First-principles data

1. SrSnSi3O9 [No. 188]: r²SCAN single-crystal elastic constant C11 184 GPa, single-crystal elastic constant C12 72.9 GPa, single-crystal elastic constant C13 88.3 GPa, single-crystal elastic constant C33 219 GPa, single-crystal elastic constant C44 53.9 GPa
2. Rb3SmP2S8 [No. 4]: r2SCAN+rVV10 and r2SCAN single-crystal elastic constant C46 1.8 GPa
3. Zn3(BO3)(PO4) [Cm]: r²SCAN single-crystal elastic constant C46 11.0 GPa
4. Mn4P6ON12 [I-43m]: r2SCAN and HSE06 single-crystal elastic constant C11 232 GPa, single-crystal elastic constant C12 122 GPa, single-crystal elastic constant C44 90.2 GPa
5. Cu2CdSiS4 [No. 121]: r²SCAN single-crystal elastic constant C11 112 GPa, single-crystal elastic constant C12 73.6 GPa, single-crystal elastic constant C13 67.2 GPa, single-crystal elastic constant C33 99.7 GPa, single-crystal elastic constant C44 41.8 GPa, single-crystal elastic constant C66 44.9 GPa
6. CrW2Se2S4 [No. 160]: PBEsol+U single-crystal elastic constant C11 120 GPa, single-crystal elastic constant C12 1.2 GPa, single-crystal elastic constant C13 4.1 GPa, single-crystal elastic constant C22 107 GPa, single-crystal elastic constant C23 3.5 GPa, single-crystal elastic constant C33 19.0 GPa
7. Mn2TiO4 [P4322]: r2SCAN+U and HSE06 single-crystal elastic constant C11 243 GPa, single-crystal elastic constant C12 101 GPa, single-crystal elastic constant C13 131 GPa, single-crystal elastic constant C33 192 GPa, single-crystal elastic constant C44 73.9 GPa, single-crystal elastic constant C66 37.6 GPa
8. ZnBe3Te4 [P-43m]: r²SCAN single-crystal elastic constant C11 92.0 GPa, single-crystal elastic constant C12 39.2 GPa, single-crystal elastic constant C44 45.5 GPa
9. Zr2Pd2InBi [No. 122]: r²SCAN single-crystal elastic constant C11 180 GPa, single-crystal elastic constant C12 88.5 GPa, single-crystal elastic constant C13 87.4 GPa, single-crystal elastic constant C33 175 GPa, single-crystal elastic constant C44 58.4 GPa, single-crystal elastic constant C66 57.8 GPa
10. Ca2MgP2 [Cmc21]: r²SCAN single-crystal elastic constant C44 34.7 GPa, single-crystal elastic constant C55 44.1 GPa, single-crystal elastic constant C66 39.7 GPa
11. stannite Cu2ZnGeS4: r²SCAN single-crystal elastic constant C11 114 GPa, single-crystal elastic constant C12 69.5 GPa, single-crystal elastic constant C13 68.2 GPa, single-crystal elastic constant C33 114 GPa, single-crystal elastic constant C44 51.4 GPa, single-crystal elastic constant C66 51.5 GPa
12. LiP5 [No. 33]: r²SCAN single-crystal elastic constant C11 85.5 GPa, single-crystal elastic constant C12 19.8 GPa, single-crystal elastic constant C13 16.6 GPa, single-crystal elastic constant C22 56.1 GPa, single-crystal elastic constant C23 9.5 GPa, single-crystal elastic constant C33 144 GPa
13. Li10B14O25Cl2 [No. 196]: r²SCAN single-crystal elastic constant C11 200 GPa, single-crystal elastic constant C12 60.4 GPa, single-crystal elastic constant C44 89.4 GPa
14. BaAgAuGeSe4 [No. 5]: r2SCAN+rVV10 and r2SCAN single-crystal elastic constant C46 -4.1 GPa
15. Cu2GaBS4 [No. 82]: r²SCAN single-crystal elastic constant C16 -1.0 GPa
16. Ba2MoO5 [No. 33]: r²SCAN single-crystal elastic constant C44 43.5 GPa, single-crystal elastic constant C55 31.5 GPa, single-crystal elastic constant C66 45.7 GPa